Simulation summary

Q: What does DD-PBE0 on HSE06 geometries give for a vacancy of Ge in diamond-cubic Ge (Fd-3m) (at the measured lattice, charge -2, spin 1, about C3v symmetry, nucleus: Ge with 3 Ge at 2.49 to 2.51 Å, with the most spin, mean of 3 alike) (remark: the ground state is unsure; probably depends on the cell's size; sensitive to the k-mesh; the isotropic part lacks core polarization)?
A: The isotropic ⁷³Ge hyperfine constant is -75.2 MHz and the b(⁷³Ge) (hyperfine tensor with A∥ = a + 2b) is -3.67 MHz.

Task: estimate the PBEsol on HSE06 geometries result for a F–vacancy defect pair (F_O–V_Ge) in rutile GeO2 (charge -2, spin 1/2, about Cs symmetry, nucleus: Ge with 6 O at 1.77 to 1.95 Å, 3.36 Å from the atom with the most spin, mean of 2 alike) (remark: the isotropic part lacks core polarization).
Answer: isotropic ⁷³Ge hyperfine constant 2.22 MHz and b(⁷³Ge) (hyperfine tensor with A∥ = a + 2b) -0.04 MHz